Calculated properties

| Formula | Symmetry | System | Method | Result |
|---|---|---|---|---|
| MoNi2Zn (110) surface | P4/mmm | film 11.1 angstroms in thickness | r²SCAN | surface formation energy 2.38 J/m2 |
| LaRhIn | P-62m | (10-10) surface, 6.5 Å film | r2SCAN+D3(BJ) | vacuum work function 2.75 eV |
| CaPtPdIn | F-43m | - | r²SCAN | a-axis length 6.715 angstrom; crystal density 10.01 g/cm3; mean nearest-neighbour distance 2.908 angstrom; minimum distance between any two atoms 2.908 angstrom |
| CoPtNiAl | R3m | - | MACE-MPA-0 (machine-learned potential) | elastic constant C44 72.18 GPa; ν_VRH 0.323; longitudinal acoustic velocity (polycrystalline average) 5.189 km s⁻¹; polycrystalline transverse sound velocity 2.654 km s⁻¹; Θ_D (elastic) 374.6 K |
| K2SCl6 | C2/m | - | PBEsol | bulk modulus B 16 GPa |
| rhombohedral graphite (C) | R-3m | S substituting for C, 1 in 64 | r2SCAN+rVV10 | substitution energy 4.00 eV |
| Bi2Se3 | P21/m | (100) surface, 7.2 Å film | HSE06 | mean nearest-neighbour distance 2.756 angstrom; extent of the slab's atomic coordinates along the surface normal 6.085 angstrom; minimum distance between any two atoms 2.678 angstrom |
| HfTaNb2C4 | R3m | - | r²SCAN | mean density of states in a window of roughly ±0.4 eV centred on E_F 0.299 states/eV per atom |